Calculated properties

Compound	Space group	System	Method	Remark	Result
keatite (silica)	P43212	-	PBEsol	doubtful	hole effective mass (harmonic mean over directions) 3.188 mₑ
TaMo2S3Se3	Cm	-	r2SCAN+rVV10	-	ΔH_f -0.87 eV/atom
BeHg3SeTe3	Amm2	under an applied pressure of 1 GPa	TASK	-	E_onset (α = 10 μm⁻¹) 2.036 eV; reflectivity R(λ = 589 nm) 31.61 %; index of refraction at 589 nm 3.475; extinction coefficient at 589 nm 0.548; index of refraction at 193 nm 2.132; extinction coefficient at 193 nm 1.592
KCdCO3F	P-6m2	under an applied pressure of 6 GPa	r²SCAN	doubtful	hole effective mass (harmonic mean over directions) 6.298 mₑ
TaW2B4	Immm	+3.38% shear strain between [100] and [010]	EV93	-	average DOS within approximately ±0.2 eV of the Fermi level 0.307 states/eV per atom
Pd3Ni2	C2/c	moments aligned ferromagnetically	HSE06	-	net spin moment 0.58 μB/atom
RhCu2Al4	Cmmm	-	r²SCAN	-	volume per atom 14.2 Å3/atom
TaMo7	P4/mmm	[110] axis strained uniaxially by -0.8%	LDA	-	calculated electronic band gap 0.00 eV